At the PBEsol level, SnCsSb (space group P6₃mc, #186) shows a lowest Γ-point phonon frequency excluding acoustic modes (imaginary reported as negative) of 32.50 cm⁻¹.
According to PBEsol, PtHfGe (space group P6̄2m, #189) has a lowest Γ-point phonon frequency excluding acoustic modes (imaginary reported as negative) of 22.22 cm⁻¹.
According to PBEsol, Y2Ge3 (space group Immm) has a lowest Γ-point phonon frequency excluding acoustic modes (imaginary reported as negative) of 88.37 cm⁻¹.
At the PET-OMAD-S (machine-learned potential) level, In₃RuY₃Ge₂ (space group P6̄2m, #189) shows a lowest Γ-point phonon frequency excluding acoustic modes (imaginary reported as negative) of 95.01 cm⁻¹.